Calculated properties

At the PBEsol level, a neutral Y-on-Al antisite in YCu3Al2 (space group P6/mmm) (54-atom cell, from the pure elements) shows a defect formation enthalpy ΔHf of 1.79 eV.
At the HSE06 level, the neutral point defect Rh_Nb in PtRh₂Nb (space group P4/mmm, No. 123) (32-atom supercell, referenced to the pure elements) (remark: doubtful: it includes the strain energy of another functional's geometry) shows a defect formation enthalpy ΔHf of 3.34 eV.
At the r²SCAN level, the neutral point defect V_Ru in InRuNb₆ (space group Pm3̄, No. 200) (32-atom supercell, referenced to the pure elements) shows a defect formation enthalpy ΔHf of 4.55 eV.
According to PET-OMAD-S (machine-learned potential), a neutral Sn vacancy (8-fold site) in Pt3Sn2 (space group Cmcm) (30-atom cell, Pt-rich) has a defect formation enthalpy ΔHf of 1.65 eV.